crystal  space group  system  functional  remark  result  experimental value
ordered Sn0.5Si0.5C  R3m, no. 160  Al_Sn defect, 1 out of 7  PBEsol  -  substitution energy E_sub -1.6 eV  -
CaIrAl3Ga3  P4mm, no. 99  -  r2SCAN  -  E_form -0.5 eV atom⁻¹  -
TiPd5Si  P4/mmm, no. 123  neutral Pd_i defect, simulation box of 28 atoms  r2SCAN  -  largest atomic shift in the host crystal 0.171 Å  -
S  P32  Be substituting for S (site 1 of 2), 1 in 27  HSE06+D3(BJ)  -  calculated largest eigenvalue gap in the neighborhood of the Fermi level 2.705 eV; calculated ε(lowest unoccupied) − ε(highest occupied) 2.705 eV  undoped S (Fddd): band gap = 2.5 eV
Na2FeBr4  Cmmm, no. 65  Se_Br defect (4-fold site), 1 out of 16  r2SCAN  -  total spin magnetic moment of the cell 17 μ_B; largest local magnetic moment (spin contribution) 3.707 μ_B  -
Mn2Co2Ni2Au2N  Fmmm, no. 69  -  optB88-vdW  doubtful: it includes the strain energy of another functional's geometry  E_form -0.1 eV atom⁻¹  -
ordered CuTe0.5Se1.5  Cc, no. 9  (010) surface, 5.7 Å thick  PBEsol  -  γ_surf 0.2 J m-2  -
tetragonal H6PNO4  -  Si_P defect, 1 out of 4  HSE06  doubtful: the cell's symmetry or starting geometry may have kept it from a lower structure  calculated largest eigenvalue gap in the neighborhood of the Fermi level 5.886 eV; calculated ε(lowest unoccupied) − ε(highest occupied) 1.088 eV; largest local magnetic moment (spin contribution) 0.224 μ_B  undoped H6PNO4 (I-42d): optical gap = 6.8 eV (approximate one-photon absorption edge)
AlB7N4P4  Cm, no. 8  isolated sheet, layer count 1  r2SCAN+D3(BJ)  -  E_form -0.4 eV atom⁻¹  -
Sn3Ge5SeTe7  P1, no. 1  Sb_Te defect (site 2 of 7), 1 out of 14  PBEsol  -  cell parameter a 4.204 Å; unit-cell parameter b 7.475 Å; c-axis length 14.02 Å; mean dopant–neighbour distance over the 6 closest atoms 2.953 Å; relative change in volume per atom -1.247 %  -
Cu10Al3ZnGa2  Amm2, no. 38  -  PBEsol  -  E_form -0.2 eV atom⁻¹  -
Cd2Zn3S3Se2  Imm2, no. 44  (100) surface, 6.0 Å thick  r2SCAN  -  EA 3.7 eV  -
alpha-LiBi  -  -  PBEsol  -  cell parameter a 3.331 Å; c-axis length 4.164 Å; ρ 7.762 g/cm³; mean nearest-neighbor separation 3.143 Å; minimum distance between any two atoms 3.143 Å  a = 3.368, c = 4.256 Å (CuAu (L1_0) type, room-temperature modification, 2-atom tetragonal cell), density = 7.43 g/cm³ (tetragonal, X-ray)
cobalt antimonate (CoSb2O6)  P-31m, no. 162  neutral Co_Sb defect, simulation box of 27 atoms  B3PW91  not the ground state  calculated ε(lowest unoccupied) − ε(highest occupied) 0.000 eV; total spin magnetic moment of the cell 11 μ_B; largest local magnetic moment (spin contribution) 2.862 μ_B  -
In2CuMnS4  I-42m, no. 121  Zn_In defect, 1 out of 8  rMS-RPBEl  -  largest local magnetic moment (spin contribution) 4.280 μ_B  -
ScNiC2  P4/nmm, no. 129  -  r2SCAN  -  cell parameter a 3.347 Å; c-axis length 7.254 Å; ρ 5.217 g/cm³; mean nearest-neighbor separation 1.750 Å; minimum distance between any two atoms 1.371 Å  -
antiperovskite Rb3AuO  Pm-3m  neutral O vacancy, 40-atom cell  r2SCAN+D3(BJ)  -  total spin magnetic moment of the cell 0.094 μ_B; largest local magnetic moment (spin contribution) 0.003 μ_B  -
HgTl  Pm-3m  (110) surface, 10.6 Å film  SG4  doubtful  electron work function 3.7 eV  -
orthorhombic copper zinc silicon sulfide  -  As_S defect (site 1 of 3), 1 out of 16  r2SCAN+D3(BJ)-ATM  -  total spin magnetic moment of the cell 0.981 μ_B; largest local magnetic moment (spin contribution) 0.177 μ_B  -
ordered CdS0.6Te0.4  R3m, no. 160  -  Stillinger-Weber (force field)  -  modulus of rigidity (Hill average) 27.92 GPa; VRH-averaged elastic modulus E 70.80 GPa; elastic constant C11 86.48 GPa; elastic constant C12 31.16 GPa; elastic constant C13 30.81 GPa; elastic constant C33 99.64 GPa  -
Bi2Fe4SO8  Pm, no. 6  middle dopant pair  PBEsol  not the ground state; doubtful  E_int of the pair (< 0 for attraction) -2.094 eV  -
Cr5Mn  C2/m  -  PBEsol  -  minimum distance between any two atoms 2.413 Å  -
AgAu5Zn3Ga6  P31m, no. 157  middle dopant pair  r2SCAN  -  electronic DOS in a window of about ±0.4 eV centered on the Fermi energy 0.346 states/eV per atom  -
BeAg2SiSe4  I-4  Mn substituting for Ag (site 1 of 2), 10% Mn  r2SCAN+rVV10  -  total spin magnetic moment of the cell 4.074 μ_B; largest local magnetic moment (spin contribution) 3.978 μ_B  -